Calculated properties

Cl-doped Σ9 (114)[1-10] symmetric tilt grain boundary of fcc Ir, A = 1.25 nm² per solute / RPBE (remark: the same calculation in r2SCAN missed its lab check) / segregation energy from a substitutional site in bulk Ir (negative if bound) (most stable site) -2.00 eV